Relaxed structures from a DFT study of these cases:
- the reaction Si* + F* + Hdmae(g) → Si(dmae)* + HF(g) (dmae = 2-dimethylaminoethoxide) at a top Si atom (originally bonded to 3 N and 1 F) on β-Si3N4(0001) with 6.0 F and 6.0 NH per nm²
- a top Si atom (originally bonded to 3 N and 1 F) carrying 1 dmae (the surface has 1 F fewer; dmae = 2-dimethylaminoethoxide) on β-Si3N4(0001) with 6.0 F and 6.0 NH per nm²

They can include metastable forms and reference structures, such as a clean host or a free molecule. Learned potentials proposed many of the starting structures, and made any amorphous part.

A slab (C4F8H37N61OSi45), relaxed in r2SCAN+rVV10 with the first 60 atoms held:
156
Lattice="13.1581 0 0 -6.5791 11.3953 0 0 0 27.5" pbc="T T F"
H 10.907 0.976 6
H 6.859 1.361 6
H 1.971 1.461 6
H 4.328 4.775 6
H 0.28 5.159 6
H 8.55 5.26 6
H -2.251 8.573 6
H 6.859 8.958 6
H 1.971 9.058 6
H 4.546 1.866 6.36
H -0.657 2.727 6.36
H 9.269 3.005 6.359
H -2.033 5.664 6.36
H 5.922 6.525 6.36
H 2.689 6.803 6.359
H 4.546 9.463 6.36
H -0.657 10.323 6.36
H -3.89 10.602 6.359
N 8.772 0 7.197
Si 10.487 0.212 7.197
Si 7.731 1.379 7.197
Si 1.52 2.207 7.197
N -0.203 2.392 7.197
N 4.609 2.426 7.197
N 8.752 2.779 7.197
N 2.193 3.798 7.197
Si 3.908 4.011 7.197
Si 1.152 5.177 7.197
Si 8.099 6.006 7.197
N -1.97 6.225 7.197
N 6.376 6.191 7.197
N 2.173 6.577 7.197
N -4.386 7.597 7.197
Si -2.672 7.809 7.197
Si 7.731 8.975 7.197
Si 1.52 9.804 7.197
N -0.203 9.989 7.197
N 4.609 10.023 7.197
N -4.406 10.375 7.197
N 4.386 0 8.649
N 10.985 1.02 8.649
N 1.97 1.372 8.649
N 6.783 1.406 8.649
Si 5.059 1.591 8.649
Si -1.152 2.42 8.649
Si 9.251 3.586 8.649
N -2.193 3.799 8.649
N 4.406 4.818 8.649
N 0.203 5.205 8.649
N 8.549 5.171 8.649
Si -1.52 5.389 8.649
Si 5.427 6.218 8.649
Si 2.672 7.384 8.649
N 4.386 7.597 8.649
N -2.173 8.617 8.649
N 1.97 8.969 8.649
N 6.782 9.003 8.649
Si 5.059 9.188 8.649
Si -1.152 10.017 8.649
Si -3.908 11.183 8.649
N 8.772 0 10.106
Si 10.489 0.202 10.092
Si 7.738 1.386 10.091
Si 1.51 2.208 10.099
N -0.217 2.39 10.101
N 4.625 2.416 10.106
N 8.755 2.794 10.102
N 2.194 3.796 10.108
Si 3.912 3.998 10.093
Si 1.161 5.182 10.092
Si 8.088 6.011 10.091
N -1.958 6.217 10.102
N 6.359 6.184 10.105
N 2.177 6.591 10.104
N -4.385 7.597 10.104
Si -2.669 7.801 10.093
Si 7.739 8.981 10.091
Si 1.509 9.808 10.092
N -0.218 9.985 10.103
N 4.619 10.011 10.105
N -4.401 10.388 10.102
N 10.954 1.03 11.534
N 1.986 1.393 11.546
N 6.796 1.378 11.537
N 4.376 4.818 11.541
N 0.215 5.174 11.535
N 8.57 5.198 11.535
N -2.206 8.626 11.538
N 1.991 8.995 11.538
N 6.791 8.954 11.533
Si 5.076 1.592 11.579
Si -1.165 2.415 11.562
Si 9.246 3.607 11.562
Si -1.501 5.392 11.567
Si 5.415 6.2 11.572
Si 2.661 7.399 11.571
Si 5.077 9.18 11.568
Si -1.164 10.008 11.569
Si -3.912 11.198 11.569
N 4.388 0.004 11.663
N -2.195 3.806 11.66
N 4.383 7.593 11.675
N -0.151 2.386 12.934
N 8.703 2.747 12.939
N 6.437 6.15 12.947
N -1.967 6.3 12.943
N 2.103 6.544 12.946
N -0.143 9.964 12.947
N 4.617 10.095 12.942
N -4.458 10.325 12.931
Si 10.472 0.229 12.977
Si 7.74 1.357 12.972
Si 1.539 2.206 13.001
N 4.614 2.486 12.965
Si 3.888 4.012 12.982
Si 1.15 5.145 12.979
Si 8.124 6.014 12.98
Si -2.694 7.83 12.983
Si 7.731 8.945 12.976
Si 1.544 9.819 12.98
N 8.779 0.002 13.131
N 2.194 3.797 13.14
N 8.772 7.592 13.134
H 4.528 1.917 13.812
H -0.627 2.621 13.795
H 9.142 3.034 13.804
H -1.938 5.776 13.808
H 5.97 6.392 13.812
H 2.558 6.818 13.808
H 4.637 9.57 13.808
H -0.607 10.255 13.8
H -4.183 10.763 13.804
F 10.935 1.061 14.259
O 2.028 1.331 14.289
F 6.805 1.351 14.261
F 4.337 4.873 14.255
F 0.194 5.124 14.26
F 8.62 5.194 14.257
F -2.227 8.653 14.268
F 6.782 8.942 14.26
F 2.042 9.003 14.259
C 1.984 1.778 15.639
H 2.231 2.845 15.692
N 4.338 1.129 16.041
H 0.971 1.645 16.036
H -1.799 10.474 16.07
H 6.184 0.158 16.201
H 5.891 2.518 16.203
H 4.28 3.227 16.218
H -3.89 11.284 16.296
C 2.95 0.941 16.446
C 5.149 0.01 16.505
C 4.872 2.38 16.564
H 2.806 1.16 17.521
H -1.454 11.304 17.605
H 4.881 2.392 17.668

A slab (C4F8H37N61OSi45), relaxed in r2SCAN+rVV10 with the first 60 atoms held:
156
Lattice="13.1581 0 0 -6.5791 11.3953 0 0 0 27.5" pbc="T T F"
H 10.907 0.976 6
H 6.859 1.361 6
H 1.971 1.461 6
H 4.328 4.775 6
H 0.28 5.159 6
H 8.55 5.26 6
H -2.251 8.573 6
H 6.859 8.958 6
H 1.971 9.058 6
H 4.546 1.866 6.36
H -0.657 2.727 6.36
H 9.269 3.005 6.359
H -2.033 5.664 6.36
H 5.922 6.525 6.36
H 2.689 6.803 6.359
H 4.546 9.463 6.36
H -0.657 10.323 6.36
H -3.89 10.602 6.359
N 8.772 0 7.197
Si 10.487 0.212 7.197
Si 7.731 1.379 7.197
Si 1.52 2.207 7.197
N -0.203 2.392 7.197
N 4.609 2.426 7.197
N 8.752 2.779 7.197
N 2.193 3.798 7.197
Si 3.908 4.011 7.197
Si 1.152 5.177 7.197
Si 8.099 6.006 7.197
N -1.97 6.225 7.197
N 6.376 6.191 7.197
N 2.173 6.577 7.197
N -4.386 7.597 7.197
Si -2.672 7.809 7.197
Si 7.731 8.975 7.197
Si 1.52 9.804 7.197
N -0.203 9.989 7.197
N 4.609 10.023 7.197
N -4.406 10.375 7.197
N 4.386 0 8.649
N 10.985 1.02 8.649
N 1.97 1.372 8.649
N 6.783 1.406 8.649
Si 5.059 1.591 8.649
Si -1.152 2.42 8.649
Si 9.251 3.586 8.649
N -2.193 3.799 8.649
N 4.406 4.818 8.649
N 0.203 5.205 8.649
N 8.549 5.171 8.649
Si -1.52 5.389 8.649
Si 5.427 6.218 8.649
Si 2.672 7.384 8.649
N 4.386 7.597 8.649
N -2.173 8.617 8.649
N 1.97 8.969 8.649
N 6.782 9.003 8.649
Si 5.059 9.188 8.649
Si -1.152 10.017 8.649
Si -3.908 11.183 8.649
N 8.773 -0.001 10.103
Si 10.489 0.204 10.092
Si 7.739 1.384 10.09
Si 1.51 2.206 10.101
N -0.219 2.388 10.108
N 4.624 2.42 10.101
N 8.753 2.794 10.102
N 2.193 3.797 10.105
Si 3.907 4.001 10.091
Si 1.159 5.181 10.091
Si 8.089 6.009 10.092
N -1.96 6.214 10.103
N 6.361 6.185 10.104
N 2.176 6.591 10.103
N -4.386 7.596 10.104
Si -2.67 7.798 10.092
Si 7.739 8.982 10.091
Si 1.51 9.808 10.091
N -0.218 9.983 10.104
N 4.62 10.013 10.104
N -4.401 10.389 10.103
N 10.945 1.031 11.536
N 2.009 1.402 11.545
N 6.793 1.369 11.534
N 4.368 4.832 11.533
N 0.211 5.168 11.534
N 8.57 5.194 11.536
N -2.211 8.625 11.538
N 1.994 8.994 11.535
N 6.789 8.955 11.533
Si 5.076 1.59 11.564
Si -1.157 2.408 11.583
Si 9.243 3.6 11.568
Si -1.507 5.384 11.569
Si 5.417 6.207 11.568
Si 2.664 7.399 11.567
Si 5.076 9.185 11.568
Si -1.165 10.003 11.569
Si -3.911 11.201 11.569
N 4.39 0.002 11.668
N 10.961 3.798 11.669
N 4.384 7.598 11.674
N -0.138 2.35 12.946
N 4.631 2.512 12.938
N 8.684 2.741 12.944
N 6.435 6.149 12.946
N -1.973 6.296 12.943
N 2.106 6.542 12.94
N -0.146 9.942 12.946
N 4.613 10.099 12.944
N -4.469 10.332 12.933
Si 10.455 0.228 12.971
Si 7.723 1.349 12.978
Si 1.55 2.204 13.01
Si 3.885 4.031 12.975
Si 1.147 5.146 12.975
Si 8.123 6.013 12.979
Si -2.697 7.828 12.983
Si 7.728 8.946 12.976
Si 1.54 9.81 12.979
N 2.195 3.801 13.138
N 8.768 7.593 13.135
N 2.185 11.39 13.132
H 4.653 1.975 13.795
H 9.139 3.018 13.805
H -1.961 5.764 13.804
H 5.968 6.391 13.811
H 2.542 6.83 13.807
H 4.622 9.568 13.806
H -0.616 10.174 13.812
H -4.204 10.772 13.806
H -0.56 2.381 13.876
F 10.895 1.072 14.252
O 2.077 1.339 14.298
F 6.768 1.326 14.257
F 4.343 4.862 14.262
F 0.198 5.157 14.26
F 8.62 5.195 14.257
F -2.231 8.653 14.265
F 6.778 8.945 14.26
F 2.043 8.995 14.256
C 2.367 1.808 15.611
H 3.296 2.392 15.612
H 1.309 3.673 15.808
H 0.389 0.099 15.921
N -0.065 2.146 16.034
H 2.543 0.914 16.214
C 1.278 2.668 16.232
H -0.923 4.038 16.258
H 11.911 0.482 16.445
H 11.112 2.673 16.429
C -0.205 0.784 16.527
C -1.04 3.028 16.655
H 1.527 2.759 17.309
H 0.104 0.691 17.583
H -0.926 3.073 17.753

A slab (C4F8H37N61OSi45), relaxed in r2SCAN+rVV10 with the first 60 atoms held:
156
Lattice="13.1581 0 0 -6.5791 11.3953 0 0 0 27.5" pbc="T T F"
H 10.907 0.976 6
H 6.859 1.361 6
H 1.971 1.461 6
H 4.328 4.775 6
H 0.28 5.159 6
H 8.55 5.26 6
H -2.251 8.573 6
H 6.859 8.958 6
H 1.971 9.058 6
H 4.546 1.866 6.36
H -0.657 2.727 6.36
H 9.269 3.005 6.359
H -2.033 5.664 6.36
H 5.922 6.525 6.36
H 2.689 6.803 6.359
H 4.546 9.463 6.36
H -0.657 10.323 6.36
H -3.89 10.602 6.359
N 8.772 0 7.197
Si 10.487 0.212 7.197
Si 7.731 1.379 7.197
Si 1.52 2.207 7.197
N -0.203 2.392 7.197
N 4.609 2.426 7.197
N 8.752 2.779 7.197
N 2.193 3.798 7.197
Si 3.908 4.011 7.197
Si 1.152 5.177 7.197
Si 8.099 6.006 7.197
N -1.97 6.225 7.197
N 6.376 6.191 7.197
N 2.173 6.577 7.197
N -4.386 7.597 7.197
Si -2.672 7.809 7.197
Si 7.731 8.975 7.197
Si 1.52 9.804 7.197
N -0.203 9.989 7.197
N 4.609 10.023 7.197
N -4.406 10.375 7.197
N 4.386 0 8.649
N 10.985 1.02 8.649
N 1.97 1.372 8.649
N 6.783 1.406 8.649
Si 5.059 1.591 8.649
Si -1.152 2.42 8.649
Si 9.251 3.586 8.649
N -2.193 3.799 8.649
N 4.406 4.818 8.649
N 0.203 5.205 8.649
N 8.549 5.171 8.649
Si -1.52 5.389 8.649
Si 5.427 6.218 8.649
Si 2.672 7.384 8.649
N 4.386 7.597 8.649
N -2.173 8.617 8.649
N 1.97 8.969 8.649
N 6.782 9.003 8.649
Si 5.059 9.188 8.649
Si -1.152 10.017 8.649
Si -3.908 11.183 8.649
N 8.773 0.001 10.105
Si 10.489 0.203 10.092
Si 7.737 1.385 10.092
Si 1.512 2.209 10.098
N -0.217 2.389 10.102
N 4.625 2.417 10.105
N 8.755 2.793 10.103
N 2.194 3.797 10.107
Si 3.91 3.999 10.092
Si 1.16 5.182 10.092
Si 8.088 6.01 10.091
N -1.959 6.215 10.103
N 6.361 6.185 10.103
N 2.175 6.592 10.103
N -4.385 7.596 10.105
Si -2.669 7.8 10.093
Si 7.739 8.981 10.091
Si 1.51 9.809 10.091
N -0.218 9.986 10.104
N 4.62 10.012 10.104
N -4.401 10.388 10.102
N 10.954 1.03 11.536
N 1.993 1.396 11.545
N 6.794 1.373 11.538
N 4.369 4.828 11.533
N 0.212 5.172 11.536
N 8.573 5.195 11.535
N -2.207 8.627 11.537
N 1.995 8.997 11.536
N 6.789 8.954 11.532
Si 5.076 1.595 11.579
Si -1.16 2.412 11.567
Si 9.244 3.601 11.567
Si -1.504 5.39 11.569
Si 5.415 6.203 11.568
Si 2.662 7.4 11.57
Si 5.076 9.182 11.568
Si -1.163 10.008 11.57
Si -3.912 11.197 11.568
N 4.388 0.005 11.671
N -2.195 3.801 11.67
N 4.382 7.595 11.676
N -0.143 2.378 12.941
N 8.691 2.744 12.944
N 6.441 6.155 12.941
N -1.967 6.301 12.944
N 2.097 6.548 12.945
N -0.14 9.953 12.945
N 4.617 10.097 12.944
N -4.462 10.32 12.928
Si 10.468 0.23 12.978
Si 7.729 1.351 12.98
Si 1.551 2.206 13.002
N 4.621 2.511 12.952
Si 3.885 4.032 12.982
Si 1.147 5.147 12.979
Si 8.126 6.013 12.978
Si -2.693 7.831 12.982
Si 7.729 8.94 12.973
Si 1.547 9.817 12.979
N 8.776 0.001 13.134
N 2.192 3.802 13.145
N 8.773 7.591 13.135
H 4.533 1.992 13.821
H -0.62 2.632 13.796
H 9.131 3.031 13.809
H -1.942 5.776 13.809
H 5.972 6.395 13.805
H 2.559 6.817 13.805
H 4.63 9.568 13.806
H -0.608 10.2 13.808
H -4.168 10.742 13.801
F 4.346 4.929 14.221
F 10.933 1.063 14.26
O 2.068 1.323 14.277
F 6.781 1.327 14.261
F 0.192 5.124 14.262
F 8.618 5.193 14.257
F -2.228 8.659 14.264
F 6.78 8.939 14.258
F 2.046 9.001 14.257
C 1.663 1.588 15.618
H 1.2 2.579 15.693
H 0.915 0.845 15.912
H 3.347 0.521 16.342
N 3.847 2.536 16.287
H 2.485 4.145 16.289
H 5.481 1.242 16.493
C 2.868 1.487 16.528
H 5.863 2.959 16.63
H 4.151 4.568 16.655
C 3.383 3.813 16.811
C 5.128 2.195 16.887
H 2.522 1.484 17.58
H 3.161 3.753 17.892
H 5.069 2.121 17.988
